First-principles data

SrRh3Ge2 (space group Imma, #74) was studied in r2SCAN, where its absorption cross section per unit volume of a small sphere in water from 400 to 700 nm equals 21 μm²/μm³ and its absorption cross section per unit volume of a small sphere in water from 700 to 1350 nm equals 5.0 μm²/μm³.
ThTiPt4Al2 (space group R-3m, #166) was studied in r2SCAN, where its absorption cross section per unit volume of a small sphere in water from 400 to 700 nm equals 17 μm²/μm³ and its absorption cross section per unit volume of a small sphere in water from 700 to 1350 nm equals 4.3 μm²/μm³.
CaLaPd6 (space group P-6m2, #187) was studied in r2SCAN, where its absorption cross section per unit volume of a small sphere in water from 400 to 700 nm equals 15 μm²/μm³ and its absorption cross section per unit volume of a small sphere in water from 700 to 1350 nm equals 7.3 μm²/μm³.
CuSBr (space group P-3m1, #164) was studied in r2SCAN+rVV10, where its absorption cross section per unit volume of a small sphere in water from 400 to 700 nm equals 28 μm²/μm³ and its absorption cross section per unit volume of a small sphere in water from 700 to 1350 nm equals 11 μm²/μm³.
Within r2SCAN, SrMgSn2 (space group P4/mmm, #123) is found to have an absorption cross section per unit volume of a small sphere in water from 400 to 700 nm of 19 μm²/μm³ and an absorption cross section per unit volume of a small sphere in water from 700 to 1350 nm of 3.7 μm²/μm³.
Within r2SCAN, TiVRu2 (space group Fm-3m, #225) is found to have an absorption cross section per unit volume of a small sphere in water from 400 to 700 nm of 6.2 μm²/μm³ and an absorption cross section per unit volume of a small sphere in water from 700 to 1350 nm of 3.1 μm²/μm³.
Chevrel phase ErMo6S8 was studied in r2SCAN, where its absorption cross section per unit volume of a small sphere in water from 400 to 700 nm equals 8.0 μm²/μm³ and its absorption cross section per unit volume of a small sphere in water from 700 to 1350 nm equals 1.1 μm²/μm³.
Mn2Pt8P (space group P4/mmm, #123) was studied in r2SCAN, where its absorption cross section per unit volume of a small sphere in water from 400 to 700 nm equals 12 μm²/μm³ and its absorption cross section per unit volume of a small sphere in water from 700 to 1350 nm equals 4.2 μm²/μm³.
BaSrNiGa (space group R3m, #160) was studied in r2SCAN+rVV10, where its absorption cross section per unit volume of a small sphere in water from 400 to 700 nm equals 37 μm²/μm³ and its absorption cross section per unit volume of a small sphere in water from 700 to 1350 nm equals 7.6 μm²/μm³.
Within r2SCAN, CaAuAl6 (space group P4/mmm, #123) is found to have an absorption cross section per unit volume of a small sphere in water from 400 to 700 nm of 9.1 μm²/μm³ and an absorption cross section per unit volume of a small sphere in water from 700 to 1350 nm of 4.5 μm²/μm³.
Mg6Ni7Al16 (space group Fm-3m) was studied in r2SCAN, where its absorption cross section per unit volume of a small sphere in water from 400 to 700 nm equals 13 μm²/μm³ and its absorption cross section per unit volume of a small sphere in water from 700 to 1350 nm equals 3.2 μm²/μm³.
Sc3ZrO6 (space group P21/m, #11) was studied in r2SCAN, where its absorption cross section per unit volume of a small sphere in water from 400 to 700 nm equals 11 μm²/μm³ and its absorption cross section per unit volume of a small sphere in water from 700 to 1350 nm equals 12 μm²/μm³.
Hf4GeN2 (space group Cmcm, #63) was studied in r2SCAN, where its absorption cross section per unit volume of a small sphere in water from 400 to 700 nm equals 17 μm²/μm³ and its absorption cross section per unit volume of a small sphere in water from 700 to 1350 nm equals 5.1 μm²/μm³.
Y3ZnTe2 (space group Immm, #71) was studied in r2SCAN+rVV10, where its absorption cross section per unit volume of a small sphere in water from 400 to 700 nm equals 20 μm²/μm³ and its absorption cross section per unit volume of a small sphere in water from 700 to 1350 nm equals 9.0 μm²/μm³.
Within r2SCAN, Nb8Ir (space group Fmmm, #69) is found to have an absorption cross section per unit volume of a small sphere in water from 400 to 700 nm of 11 μm²/μm³ and an absorption cross section per unit volume of a small sphere in water from 700 to 1350 nm of 3.4 μm²/μm³.
Within r2SCAN+rVV10, InGe2SbTe5 (space group P3m1, #156) is found to have an absorption cross section per unit volume of a small sphere in water from 400 to 700 nm of 8.2 μm²/μm³ and an absorption cross section per unit volume of a small sphere in water from 700 to 1350 nm of 3.1 μm²/μm³.